{"formula": "bare RuAl(110)", "case": "Cr atom (bonded to 6 C, and to 2 Al of the surface) of intact adsorbed Cr(CO)6, coverage 1.00 per nm²", "xc": "r²SCAN+rVV10", "remark": "at best metastable, as a reacted form is lower", "shortest Cr–C bond [Å]": 1.85, "Cr-C bond length (max) [Å]": 2.08, "Cr–Al(surf) bond length [Å]": 2.66, "height along the surface normal, measured from the adsorbate-free slab's topmost heavy atom [Å]": 2.1}
{"formula": "pristine NiAl (110) facet", "case": "Cr atom (bonded to 6 C) of intact adsorbed Cr(CO)6, adsorption density 1.08 nm⁻²", "xc": "r²SCAN+rVV10", "remark": "at best metastable, as a reacted form is lower", "shortest Cr–C bond [Å]": 1.85, "Cr-C bond length (max) [Å]": 2.09, "height along the surface normal, measured from the adsorbate-free slab's topmost heavy atom [Å]": 2.5}